First-principles data

With PW91, we obtain for neutral Va_P (next to 3 Al and 1 Ga) in Al₅GaP₆ (C222) (relative to the pure elements, supercell of 24 atoms) (remark: doubtful: it includes the strain energy of another functional's geometry) a formation energy of 3.90 eV.

Calculations on neutral Va_O (site 2 of 6) in SiCO₄ (P2) (relative to the pure elements, supercell of 36 atoms) with r2SCAN (remark: doubtful: it includes the strain energy of another functional's geometry) yield a formation energy of 4.75 eV.

With rSCAN, we obtain for neutral Brᵢ in V₂ScN₂Br (P6̄m2) (relative to the pure elements, supercell of 24 atoms) (remark: doubtful: it includes the strain energy of another functional's geometry) a formation energy of 1.28 eV.

Calculations on neutral Cᵢ in AgTi (P4/nmm) (32-atom supercell, Ag-rich conditions) with r2SCAN (remark: doubtful: it includes the strain energy of another functional's geometry) yield a formation energy of -0.07 eV.

Calculations on neutral Va_Ga (site 2 of 4) in ordered GaTe₀.₂₅Se₀.₅S₀.₂₅ (P3m1) (relative to the pure elements, supercell of 32 atoms) with PBE+D4 (remark: doubtful: it includes the strain energy of another functional's geometry) yield a formation energy of 1.17 eV.

With PET-OMat-S (machine-learned potential), we obtain for neutral Va_Cs in Cs₂ReCl₆ (cesium hexachlororhenate) (Fm3̄m) (relative to the pure elements, supercell of 36 atoms) a formation energy of 3.60 eV.

With r2SCAN, we obtain for neutral Al_Ir in IrAl (R3̄m) (32-atom supercell, Al-rich conditions) a formation energy of -0.53 eV.

With r2SCAN, we obtain for neutral W_S (site 5 of 6) in MoWTaS₆ (Cm) (relative to the pure elements, supercell of 27 atoms) (remark: doubtful: it includes the strain energy of another functional's geometry) a formation energy of 4.96 eV.